Computed values

BaPdH6 (R-3m), on the lattice of SrPdH6 / PBEsol+SOC / computed band gap 1.5 eV